Simulation summary

- rhombohedral ZrOHI in R-3m, No. 166, at p = 8 GPa: DFT (LDA) (remark: without LO-TO splitting) maximum zone-center phonon frequency (no LO-TO splitting) 1401 1/cm
- monoclinic strontium dialuminate in C2/c, No. 15, uniaxially strained by -1% along [010]: DD-r2SCANH calculated band gap 7.81 eV; vs measured: SrAl4O7 (C2/c): optical gap 5.11 eV (powder, doped with 15% Dy3+, combustion synthesis, UV absorption)
- monoclinic Sn2GeSiO8 in C2/m, No. 12: DFT-PBEsol electron effective mass m* 0.23 mₑ
- rock salt zinc monoselenide: WC (remark: doubtful: it includes the strain energy of another functional's geometry) total energy per atom referenced to the zinc-blende (B3) structure 253.4 meV/atom
- ZnIn4As4Se in R3m: GW (G₀W₀@r2SCAN) calculated band gap 0.61 eV
- tetragonal Ge13C in I-4m2, No. 119, (001) biaxial strain, ε = +1%: PET-OMAD-S (machine-learned potential) total energy per atom referenced to zero strain 1.469 meV/atom, average in-plane normal stress (+ tensile, − compressive) 1.125 GPa
- tetragonal TiVGe in P4/nmm, No. 129: DFT-PBEsol polarization-averaged intraband plasma energy 3.790 eV, intraband plasma frequency ωp (E ∥ ab) 4.187 eV, intraband plasma frequency ωp (E ∥ c) 2.835 eV, (ρλ)_avg over directions 13.59 10⁻¹⁶ Ω m², (ρλ)_ab 11.69 10⁻¹⁶ Ω m², ρ0λ along c 20.14 10⁻¹⁶ Ω m²
- cubic Ni2In in Fd-3m, No. 227: BEEF-vdW lowest optical phonon frequency at Γ (imaginary shown as negative) 74.20 1/cm
- rhombohedral ScAsO3 in R3m, No. 160: HLE16 harmonic mean of the directional hole effective masses 2.422 mₑ
- Mo2IrRh in P4/mmm, +1.6% biaxial strain in the (001) plane: MACE-MPA-0 (machine-learned potential) total energy per atom referenced to zero strain 12.71 meV/atom, average in-plane normal stress (+ tensile, − compressive) 8.352 GPa
- orthorhombic Ba2CdBi2 in Cmc2_1, No. 36: DFT-r2SCAN harmonic mean of the directional hole effective masses 0.161 mₑ, Hill shear modulus 15.69 GPa, modulus of elasticity (Hill average) 39.76 GPa, ν_VRH 0.267, polycrystalline longitudinal sound velocity 2.729 km s⁻¹
- cubic Na2TeBr6 in Fm-3m, No. 225: rSCAN electron effective mass m* 0.37 mₑ
- hexagonal La2Ni3Ge in P-6m2, No. 187, (0001) biaxial strain, ε = +0.5%: HISS+SOC mean density of states in a window of roughly ±0.2 eV centred on EF 0.395 states/eV per atom, total energy per atom referenced to zero strain 0.767 meV/atom, average in-plane normal stress (+ tensile, − compressive) 0.967 GPa
- orthorhombic HfCuAl in Immm, No. 71: vdW-DF2 calculated band gap 0.00 eV
- Li2BeSnS4 in I-4: PBEsol+D3 electron effective mass m* 0.42 mₑ
- Mg4NbSO4 in I4/m: PBEsol+DMFT calculated band gap 0.00 eV